Computed values

Within harmonic transition-state theory on optB88-vdW//rev-vdW-DF2, SiF<sub>4</sub>(ads) → SiF<sub>3</sub>(ads) + F(ads) on the Ru(0001) surface (remark: the same calculation in rev-vdW-DF2 missed its lab check on barriers; DFT didn't follow the whole path) is found to have a log10(k<sub>1</sub>/s⁻¹), forward step, T = 200 °C of 5.1, a log10(k<sub>1</sub>/s⁻¹), forward step, T = 300 °C of 6.3, a log10(k<sub>1</sub>/s⁻¹), forward step, T = 400 °C of 7.1, a base-10 logarithm of the per-site reverse rate constant in s⁻¹ at 300 °C and unit coverages of 7.2 and a log10 of the fraction of gas-phase collisions with the surface that lead to reaction at 300 °C of -6.2. the reaction Ir(CH2CHCHCH2)* → Ir* + CH2CHCHCH2* on Ir(211) was studied in harmonic transition-state theory on optB88-vdW//rev-vdW-DF2 (remark: the same calculation in rev-vdW-DF2 missed its lab check on barriers; the barrier may be too low, as DFT didn't follow the whole path; the saddle is mainly another motion than the bond's breaking), where its log10(k<sub>1</sub>/s⁻¹), forward step, T = 200 °C equals 2.9, its log10(k<sub>1</sub>/s⁻¹), forward step, T = 300 °C equals 4.5, its log10(k<sub>1</sub>/s⁻¹), forward step, T = 400 °C equals 5.7 and its base-10 logarithm of the per-site reverse rate constant in s⁻¹ at 300 °C and unit coverages equals 4.1. decomposition of adsorbed CCHC to adsorbed CHC and adsorbed atomic carbon on the Rh(111) surface was studied in harmonic transition-state theory on rev-vdW-DF2 (remark: this method missed its lab check on barriers), where its log10(k<sub>1</sub>/s⁻¹), forward step, T = 200 °C equals 2.1, its log10(k<sub>1</sub>/s⁻¹), forward step, T = 300 °C equals 4.2, its log10(k<sub>1</sub>/s⁻¹), forward step, T = 400 °C equals 5.6 and its base-10 logarithm of the per-site reverse rate constant in s⁻¹ at 300 °C and unit coverages equals 3.1. the reaction TaCp(CO)2* → Ta(CO)2* + (Cp)* on Al-terminated Al3Ta(110) was studied in harmonic transition-state theory on RPBE//rev-vdW-DF2 (remark: a much lower path may exist; DFT didn't follow the whole path), where its log10(k<sub>1</sub>/s⁻¹), forward step, T = 200 °C equals -2.2, its log10(k<sub>1</sub>/s⁻¹), forward step, T = 300 °C equals 0.8, its log10(k<sub>1</sub>/s⁻¹), forward step, T = 400 °C equals 2.9 and its base-10 logarithm of the per-site reverse rate constant in s⁻¹ at 300 °C and unit coverages equals 5.9. the reaction Mo(C6H6)* + O* → Mo* + cyclo[CH(O)CHCHCHCHCH]* on Mo(321) was studied in harmonic transition-state theory on r²SCAN+rVV10//rev-vdW-DF2 (remark: the same calculation in rev-vdW-DF2 missed its lab check on barriers; the barrier may be far too high, as the path may not begin at the reactant's lowest pose; only an estimate, as no saddle converged), where its log10 of the site-normalized forward rate constant in s⁻¹ at unit coverages, 200 °C equals -16.9, its log10 of the site-normalized forward rate constant in s⁻¹ at unit coverages, 300 °C equals -11.5, its log10 of the site-normalized forward rate constant in s⁻¹ at unit coverages, 400 °C equals -7.8 and its base-10 logarithm of the per-site reverse rate constant in s⁻¹ at 300 °C and unit coverages equals 5.2. Within harmonic transition-state theory on r²SCAN+rVV10//rev-vdW-DF2, CH<sub>3</sub>CO(ads) → CH<sub>3</sub>C(ads) + O(ads) on the Co(0001) surface (remark: the same calculation in rev-vdW-DF2 missed its lab check on barriers) is found to have a log10(k<sub>1</sub>/s⁻¹), forward step, T = 200 °C of 6.2, a log10(k<sub>1</sub>/s⁻¹), forward step, T = 300 °C of 7.4, a log10(k<sub>1</sub>/s⁻¹), forward step, T = 400 °C of 8.2 and a base-10 logarithm of the per-site reverse rate constant in s⁻¹ at 300 °C and unit coverages of 2.8. the reaction AlCl2F* → AlCl2* + F* on Al/Co-terminated CoAl(110) was studied in harmonic transition-state theory on rev-vdW-DF2 (remark: this method missed its lab check on barriers; no saddle was found on the path), where its log10(k<sub>1</sub>/s⁻¹), forward step, T = 200 °C equals 7.2, its log10(k<sub>1</sub>/s⁻¹), forward step, T = 300 °C equals 8.4, its log10(k<sub>1</sub>/s⁻¹), forward step, T = 400 °C equals 9.3, its base-10 logarithm of the per-site reverse rate constant in s⁻¹ at 300 °C and unit coverages equals 13.1 and its log10 of the fraction of gas-phase collisions with the surface that lead to reaction at 300 °C equals 0.0. the elementary step NH<sub>2</sub>* + * → NH* + H* on NbSi<sub>2</sub>(10-12) with Si termination was studied in harmonic transition-state theory on optB88-vdW//rev-vdW-DF2 (remark: the same calculation in rev-vdW-DF2 missed its lab check on barriers; the surface itself rearranges), where its log10(k<sub>1</sub>/s⁻¹), forward step, T = 200 °C equals 1.3, its log10(k<sub>1</sub>/s⁻¹), forward step, T = 300 °C equals 3.4, its log10(k<sub>1</sub>/s⁻¹), forward step, T = 400 °C equals 4.8 and its base-10 logarithm of the per-site reverse rate constant in s⁻¹ at 300 °C and unit coverages equals 0.0. Within harmonic transition-state theory on r²SCAN+rVV10//rev-vdW-DF2, the surface reaction SiHI_ads → SiI_ads + H_ads on CoSi(100), Co/Si termination (remark: the same calculation in rev-vdW-DF2 missed its lab check on barriers; a bond is so stretched that an adsorbate may be little more than its pieces; the slab's lower magnetic state isn't used) is found to have a log10(k<sub>1</sub>/s⁻¹), forward step, T = 200 °C of 11.4, a log10(k<sub>1</sub>/s⁻¹), forward step, T = 300 °C of 11.7 and a log10(k<sub>1</sub>/s⁻¹), forward step, T = 400 °C of 11.9. SiBr<sub>3</sub>(ads) → SiBr<sub>2</sub>(ads) + Br(ads) on the W(110) surface was studied in harmonic transition-state theory on optB88-vdW//rev-vdW-DF2 (remark: the same calculation in rev-vdW-DF2 missed its lab check on barriers; a reactant or product has no intact minimum; further bonds break past the saddle), where its log10(k<sub>1</sub>/s⁻¹), forward step, T = 200 °C equals 12.0, its log10(k<sub>1</sub>/s⁻¹), forward step, T = 300 °C equals 12.1 and its log10(k<sub>1</sub>/s⁻¹), forward step, T = 400 °C equals 12.1. the reaction Si2H6* → 2 SiH3* on Si-terminated hexagonal MoSi2(10-11) was studied in harmonic transition-state theory on optB88-vdW//rev-vdW-DF2 (remark: the same calculation in rev-vdW-DF2 missed its lab check on barriers; the saddle is mainly another motion than the bond's breaking), where its log10(k<sub>1</sub>/s⁻¹), forward step, T = 200 °C equals 2.1, its log10(k<sub>1</sub>/s⁻¹), forward step, T = 300 °C equals 3.8, its log10(k<sub>1</sub>/s⁻¹), forward step, T = 400 °C equals 4.9, its base-10 logarithm of the per-site reverse rate constant in s⁻¹ at 300 °C and unit coverages equals -3.9 and its log10 of the fraction of gas-phase collisions with the surface that lead to reaction at 300 °C equals -7.3. the reaction MoO2(NH2)Cl* → MoO2(NH2)* + Cl* on Mo/N-terminated β-Mo2N(001) was studied in harmonic transition-state theory on rev-vdW-DF2 (remark: this method missed its lab check on barriers; the program warned about an electronic state), where its log10(k<sub>1</sub>/s⁻¹), forward step, T = 200 °C equals 8.4, its log10(k<sub>1</sub>/s⁻¹), forward step, T = 300 °C equals 9.2, its log10(k<sub>1</sub>/s⁻¹), forward step, T = 400 °C equals 9.8 and its base-10 logarithm of the per-site reverse rate constant in s⁻¹ at 300 °C and unit coverages equals 12.3. Within harmonic transition-state theory on RPBE//rev-vdW-DF2, Ni(CH<sub>3</sub>N(CH<sub>3</sub>)CH<sub>2</sub>C(CH<sub>3</sub>)O)* → Ni* + CH<sub>3</sub>N(CH<sub>3</sub>)CH<sub>2</sub>C(CH<sub>3</sub>)O* on NiAl(110) (mixed Al/Ni termination) is found to have a log10(k<sub>1</sub>/s⁻¹), forward step, T = 200 °C of -4.0, a log10(k<sub>1</sub>/s⁻¹), forward step, T = 300 °C of -1.3, a log10(k<sub>1</sub>/s⁻¹), forward step, T = 400 °C of 0.6 and a base-10 logarithm of the per-site reverse rate constant in s⁻¹ at 300 °C and unit coverages of 6.9. Within harmonic transition-state theory on rev-vdW-DF2, the surface reaction CHNH<sub>2</sub>_ads → CHNH_ads + H_ads on IrAl(110), Al/Ir termination (remark: this method missed its lab check on barriers) is found to have a log10(k<sub>1</sub>/s⁻¹), forward step, T = 200 °C of 4.7, a log10(k<sub>1</sub>/s⁻¹), forward step, T = 300 °C of 6.1, a log10(k<sub>1</sub>/s⁻¹), forward step, T = 400 °C of 7.0 and a base-10 logarithm of the per-site reverse rate constant in s⁻¹ at 300 °C and unit coverages of 3.0. the reaction Al(CH3)2(Cp)* → Al(CH3)2* + (Cp)* on Al-terminated γ-TiAl(110) was studied in harmonic transition-state theory on optB88-vdW//rev-vdW-DF2 (remark: the same calculation in rev-vdW-DF2 missed its lab check on barriers; only an estimate, as no saddle converged; further bonds break past the saddle), where its log10(k<sub>1</sub>/s⁻¹), forward step, T = 200 °C equals 8.9, its log10(k<sub>1</sub>/s⁻¹), forward step, T = 300 °C equals 9.6, its log10(k<sub>1</sub>/s⁻¹), forward step, T = 400 °C equals 10.0, its base-10 logarithm of the per-site reverse rate constant in s⁻¹ at 300 °C and unit coverages equals 6.8 and its log10 of the fraction of gas-phase collisions with the surface that lead to reaction at 300 °C equals -0.5. the reaction CH3C(C)CH* → CH3CC* + CH* on Al-terminated Al3Ti(110) was studied in harmonic transition-state theory on optB88-vdW//rev-vdW-DF2 (remark: the same calculation in rev-vdW-DF2 missed its lab check on barriers), where its log10(k<sub>1</sub>/s⁻¹), forward step, T = 200 °C equals -1.4, its log10(k<sub>1</sub>/s⁻¹), forward step, T = 300 °C equals 1.0, its log10(k<sub>1</sub>/s⁻¹), forward step, T = 400 °C equals 2.8 and its base-10 logarithm of the per-site reverse rate constant in s⁻¹ at 300 °C and unit coverages equals 6.2. the reaction H2O* + O* → 2 OH* on Si-terminated C54-TiSi2(111) was studied in harmonic transition-state theory on RPBE//rev-vdW-DF2, where its log10 of the site-normalized forward rate constant in s⁻¹ at unit coverages, 200 °C equals 11.3, its log10 of the site-normalized forward rate constant in s⁻¹ at unit coverages, 300 °C equals 11.3, its log10 of the site-normalized forward rate constant in s⁻¹ at unit coverages, 400 °C equals 11.4 and its base-10 logarithm of the per-site reverse rate constant in s⁻¹ at 300 °C and unit coverages equals 10.5. Within harmonic transition-state theory on rev-vdW-DF2, the dissociation of Ni(CH<sub>3</sub>C(O)CHC(CH<sub>2</sub>)O)* into Ni* and CH<sub>3</sub>C(O)CHC(CH<sub>2</sub>)O* on Si-terminated NiSi<sub>2</sub>(111) (remark: this method missed its lab check on barriers; the saddle has no imaginary mode on a rigid slab; the surface itself rearranges; the barrier may be too low, as DFT didn't follow the whole path; an earlier saddle may be higher) is found to have a log10(k<sub>1</sub>/s⁻¹), forward step, T = 200 °C of 1.7, a log10(k<sub>1</sub>/s⁻¹), forward step, T = 300 °C of 3.5, a log10(k<sub>1</sub>/s⁻¹), forward step, T = 400 °C of 4.8 and a base-10 logarithm of the per-site reverse rate constant in s⁻¹ at 300 °C and unit coverages of 5.0. the reaction AlH(CH3)I* → Al(CH3)I* + H* on Al/Sc-terminated Al3Sc(111) was studied in harmonic transition-state theory on optB88-vdW//rev-vdW-DF2 (remark: the same calculation in rev-vdW-DF2 missed its lab check on barriers), where its log10(k<sub>1</sub>/s⁻¹), forward step, T = 200 °C equals 12.9, its log10(k<sub>1</sub>/s⁻¹), forward step, T = 300 °C equals 12.9, its log10(k<sub>1</sub>/s⁻¹), forward step, T = 400 °C equals 13.0, its base-10 logarithm of the per-site reverse rate constant in s⁻¹ at 300 °C and unit coverages equals 10.0 and its log10 of the fraction of gas-phase collisions with the surface that lead to reaction at 300 °C equals 0.0.